{"compound": "CdGa4P4S", "space_group": "R3m", "method": "HSE06+D3", "magnetic moment [μB per atom]": 0.0}
{"compound": "Mo6CsSe7", "space_group": "R-3, No. 148", "method": "r2SCAN", "magnetic moment [μB per atom]": 0.0}
{"compound": "GaZnLiSe3", "space_group": "Cm, No. 8", "method": "r²SCAN+rVV10", "magnetic moment [μB per atom]": 0.0}
{"compound": "chalcopyrite NaPN2", "space_group": "I-42d", "method": "r²SCANh", "magnetic moment [μB per atom]": 0.0}
{"compound": "In2La2Ca2N", "space_group": "I4/mmm, No. 139", "method": "HSE06", "magnetic moment [μB per atom]": 0.0}
{"compound": "CrScTeO6", "space_group": "P321, No. 150", "method": "r2SCAN", "remark": "the magnetic order is undecided", "magnetic moment [μB per atom]": 0.1}
{"compound": "Mn3Sn2", "space_group": "Pnma", "method": "r2SCAN", "remark": "the magnetic order is undecided", "magnetic moment [μB per atom]": 2.1}
{"compound": "CaAs", "space_group": "P-62m, No. 189", "method": "rev-vdW-DF2", "magnetic moment [μB per atom]": 0.0}
{"compound": "PtScGe", "space_group": "Pnma, No. 62", "method": "r²SCAN+rVV10", "magnetic moment [μB per atom]": 0.0}
{"compound": "In6Se7", "space_group": "P21/m, No. 11", "method": "r2SCAN", "magnetic moment [μB per atom]": 0.0}
{"compound": "Sc5Gd3O12", "space_group": "Ia-3d, No. 230", "method": "r2SCAN", "remark": "the magnetic order is undecided", "magnetic moment [μB per atom]": 0.0}
{"compound": "Cd9Pd2Ba", "space_group": "I41/amd, No. 141", "method": "r2SCAN", "magnetic moment [μB per atom]": 0.0}
{"compound": "CdMn", "space_group": "Pm-3m, No. 221", "method": "r2SCAN", "remark": "the magnetic order is undecided", "magnetic moment [μB per atom]": 2.1}
{"compound": "BeZnS2", "space_group": "R3m, No. 160", "method": "HSE06+D3", "magnetic moment [μB per atom]": 0.0}
{"compound": "SnBeCu2Te4", "space_group": "I-4, No. 82", "method": "r2SCAN", "magnetic moment [μB per atom]": 0.0}
{"compound": "ordered Mg0.8Cd0.2Te", "space_group": "P3m1, No. 156", "method": "HSEsol", "magnetic moment [μB per atom]": 0.0}
{"compound": "Sc6As5Te", "space_group": "C2/m, No. 12", "method": "PBEsol", "magnetic moment [μB per atom]": 0.0}
{"compound": "Mg3GeO5", "space_group": "P63mc, No. 186", "method": "r2SCAN", "magnetic moment [μB per atom]": 0.0}
{"compound": "HfBi12O20", "space_group": "I23, No. 197", "method": "r²SCANh", "magnetic moment [μB per atom]": 0.0}
{"compound": "NiAsS", "space_group": "P213", "method": "r2SCAN", "remark": "the magnetic order is undecided", "magnetic moment [μB per atom]": 0.1}
{"compound": "GaNi2S3", "space_group": "Cc, No. 9", "method": "PBEsol", "magnetic moment [μB per atom]": 0.0}
{"compound": "Y5CSe4", "space_group": "R-3m, No. 166", "method": "rev-vdW-DF2", "magnetic moment [μB per atom]": 0.0}
{"compound": "TaLiF6", "space_group": "R-3, No. 148", "method": "r²SCAN+D4", "magnetic moment [μB per atom]": 0.0}
{"compound": "MoScMgNaO6", "space_group": "P21, No. 4", "method": "r2SCAN", "magnetic moment [μB per atom]": 0.0}
{"compound": "Cr2TeO6", "space_group": "P42/mnm", "method": "r²SCAN+U", "magnetic moment [μB per atom]": 0.0}
{"compound": "HgCd4Te5", "space_group": "R3m", "method": "r²SCAN+rVV10", "magnetic moment [μB per atom]": 0.0}
{"compound": "PbTi2O5", "space_group": "C2", "method": "r2SCAN", "magnetic moment [μB per atom]": 0.0}
{"compound": "LaEr2Si4", "space_group": "Immm", "method": "r2SCAN", "remark": "4f moments left out", "magnetic moment [μB per atom]": 0.0}
{"compound": "Al6Ir5Fe", "space_group": "Cmmm, No. 65", "method": "r2SCAN", "magnetic moment [μB per atom]": 0.0}
{"compound": "Ir2Co", "space_group": "Immm, No. 71", "method": "r2SCAN", "remark": "the magnetic order is undecided", "magnetic moment [μB per atom]": 0.5}
{"compound": "Tm6Cu16Al7", "space_group": "Fm-3m", "method": "r2SCAN", "remark": "4f moments left out", "magnetic moment [μB per atom]": 0.0}
{"compound": "Ta2Zr2C3", "space_group": "R-3m, No. 166", "method": "r2SCAN", "magnetic moment [μB per atom]": 0.0}